Computed values

compound & space group & functional & result \\
\hline
Al$_4$Ir$_2$Mn & R$\bar{3}$m & r²SCAN & r2SCAN saturation magnetization μ_0M_s 0.38 T; self-consistent r2SCAN anisotropy field -21.6 T; upper bound on (BH)_max from self-consistent r2SCAN 0 kJ/m³; hardness parameter κ from self-consistent r2SCAN calculations 0.00 \\
L10 CoPt & P4/mmm & r²SCAN & r2SCAN saturation magnetization μ_0M_s 1.07 T; self-consistent r2SCAN anisotropy field 9.4 T; upper bound on (BH)_max from self-consistent r2SCAN 227 kJ/m³; hardness parameter κ from self-consistent r2SCAN calculations 2.10 \\
CoFe$_2$B$_2$ & P4/mbm & r²SCAN & r2SCAN saturation magnetization μ_0M_s 1.67 T \\
CoFe$_6$Ge & R$\bar{3}$m & r²SCAN & r2SCAN saturation magnetization μ_0M_s 2.19 T; self-consistent r2SCAN anisotropy field 0.8 T; upper bound on (BH)_max from self-consistent r2SCAN 896 kJ/m³; hardness parameter κ from self-consistent r2SCAN calculations 0.44 \\
PdNiMn$_6$N$_2$ & P4/mmm & r²SCAN & r2SCAN saturation magnetization μ_0M_s 0.02 T \\
hexagonal iron germanide & P6/mmm & r²SCAN & r2SCAN saturation magnetization μ_0M_s 0.00 T \\
CoFe$_3$ & P4/mmm & r²SCAN & r2SCAN saturation magnetization μ_0M_s 2.49 T \\
Ta2Fe3Ge & P63/mmc & r²SCAN & r2SCAN saturation magnetization μ_0M_s 0.00 T \\
Co$_4$Fe$_5$ & I4/mmm & r²SCAN & r2SCAN saturation magnetization μ_0M_s 2.42 T; self-consistent r2SCAN anisotropy field 0.4 T; upper bound on (BH)_max from self-consistent r2SCAN 579 kJ/m³; hardness parameter κ from self-consistent r2SCAN calculations 0.27 \\
Zn$_3$Co & P6$_3$/mmc & r²SCAN & r2SCAN saturation magnetization μ_0M_s 0.00 T \\
Hf4Fe4Ge7 & I4/mmm & r²SCAN & r2SCAN saturation magnetization μ_0M_s 0.00 T \\
MnAl5 & P-62m & r²SCAN & r2SCAN saturation magnetization μ_0M_s 0.00 T \\
AlMnRu$_2$ & Fm$\bar{3}$m & r²SCAN & r2SCAN saturation magnetization μ_0M_s 0.00 T \\
Cd2MnI6 & P-31m & r²SCAN & r2SCAN saturation magnetization μ_0M_s 0.00 T \\
FeCo5Ga2 & I4/mmm & r²SCAN & r2SCAN saturation magnetization μ_0M_s 1.37 T \\
Ni$_6$FeTi & P4/mmm & r²SCAN & r2SCAN saturation magnetization μ_0M_s 0.69 T \\
MnSn2 & I4/mcm & r²SCAN & r2SCAN saturation magnetization μ_0M_s 0.00 T \\
LaO$_3$ & Cmcm & r²SCAN & r2SCAN saturation magnetization μ_0M_s 0.00 T \\